According to r2SCAN, Hf-doped W at 900 K has a free energy of grain boundary segregation of -0.637 eV, a segregation energy at the most favorable site of -0.766 eV and a misfit volume ΔV of 3.582 Å³. According to r2SCAN, Cl-doped Ti at 800 K has a free energy of grain boundary segregation of -0.310 eV, a segregation energy at the most favorable site of -0.289 eV and a misfit volume ΔV of 17.398 Å³. At the r2SCAN level, Zn-doped Au at 450 K shows a free energy of grain boundary segregation of -0.154 eV, a segregation energy at the most favorable site of -0.131 eV and a misfit volume ΔV of -3.259 Å³. According to r2SCAN, Cd in Rh at 700 K has a free energy of grain boundary segregation of -0.625 eV, a segregation energy at the most favorable site of -0.918 eV and a misfit volume ΔV of 4.739 Å³. According to r2SCAN, Cr-doped Au at 800 K has a free energy of grain boundary segregation of -0.151 eV, a segregation energy at the most favorable site of -0.031 eV and a misfit volume ΔV of -1.856 Å³. According to r2SCAN, Ag-doped Ni at 700 K has a free energy of grain boundary segregation of -0.615 eV, a segregation energy at the most favorable site of -0.917 eV and a misfit volume ΔV of 6.729 Å³. At the r2SCAN level, Sr-doped Ag at 800 K shows a free energy of grain boundary segregation of -0.822 eV, a segregation energy at the most favorable site of -1.094 eV and a misfit volume ΔV of 18.177 Å³. At the r2SCAN level, Nb in Pt at 400 K shows a free energy of grain boundary segregation of -0.101 eV, a segregation energy at the most favorable site of -0.204 eV and a misfit volume ΔV of 1.523 Å³. According to r2SCAN, K-doped Au at 650 K has a free energy of grain boundary segregation of -1.037 eV, a segregation energy at the most favorable site of -1.047 eV and a misfit volume ΔV of 11.055 Å³. According to r2SCAN, Pt-doped Mo at 500 K has a free energy of grain boundary segregation of -1.394 eV, a segregation energy at the most favorable site of -1.847 eV and a misfit volume ΔV of -0.384 Å³. According to r2SCAN, B-doped Au at 500 K has a free energy of grain boundary segregation of -0.182 eV, a segregation energy at the most favorable site of -0.482 eV and a misfit volume ΔV of 11.519 Å³. At the r2SCAN level, Sn-doped Mo at 900 K shows a free energy of grain boundary segregation of -0.810 eV, a segregation energy at the most favorable site of -1.173 eV and a misfit volume ΔV of 3.962 Å³. At the r2SCAN level, Li-doped Mo at 600 K shows a free energy of grain boundary segregation of -0.605 eV, a segregation energy at the most favorable site of -0.920 eV and a misfit volume ΔV of -2.855 Å³. According to r2SCAN, Ga-doped Al at 450 K has a free energy of grain boundary segregation of -0.244 eV, a segregation energy at the most favorable site of -0.300 eV and a misfit volume ΔV of 0.991 Å³. According to r2SCAN, Sn-doped W at 550 K has a free energy of grain boundary segregation of -1.556 eV, a segregation energy at the most favorable site of -1.823 eV and a misfit volume ΔV of 3.566 Å³. At the r2SCAN level, Al-doped Ir at 550 K shows a free energy of grain boundary segregation of -0.250 eV, a segregation energy at the most favorable site of -0.530 eV and a misfit volume ΔV of -0.657 Å³. At the r2SCAN level, Al in Cu at 850 K shows a free energy of grain boundary segregation of -0.149 eV, a segregation energy at the most favorable site of -0.232 eV and a misfit volume ΔV of 2.638 Å³. At the r2SCAN level, Zn-doped Pd at 900 K shows a free energy of grain boundary segregation of -0.092 eV, a segregation energy at the most favorable site of -0.234 eV and a misfit volume ΔV of -1.785 Å³. At the r2SCAN level, O-doped Ru at 400 K shows a free energy of grain boundary segregation of -1.344 eV, a segregation energy at the most favorable site of -1.629 eV and a misfit volume ΔV of 11.207 Å³. At the r2SCAN level, Cu-doped Ta at 800 K shows a free energy of grain boundary segregation of -1.208 eV, a segregation energy at the most favorable site of -1.135 eV and a misfit volume ΔV of -5.663 Å³. According to r2SCAN, Ni in Ru at 700 K has a free energy of grain boundary segregation of -0.362 eV, a segregation energy at the most favorable site of -0.709 eV and a misfit volume ΔV of -2.390 Å³. According to r2SCAN, O-doped Ag at 850 K has a free energy of grain boundary segregation of -0.281 eV, a segregation energy at the most favorable site of -0.703 eV and a misfit volume ΔV of 13.242 Å³. According to r2SCAN, B in Co at 700 K has a free energy of grain boundary segregation of -2.164 eV, a segregation energy at the most favorable site of -2.211 eV and a misfit volume ΔV of 5.917 Å³. According to r2SCAN, Hg-doped Au at 650 K has a free energy of grain boundary segregation of -0.255 eV, a segregation energy at the most favorable site of -0.279 eV and a misfit volume ΔV of 3.359 Å³.